With PBEsol+DMFT at 600 K, we obtain for spinel MnFe2O4 [Fd-3m, #227] (double counting: following, kelvin: 600) a magnetic-ion character at the poorer band edge in DMFT, set to 0 if gapless or if a wide band determines the gap of 41 %.

With HSE06, we obtain for MnBO3 [C2/c, #15] a ΔE_f of -2.19 eV/atom.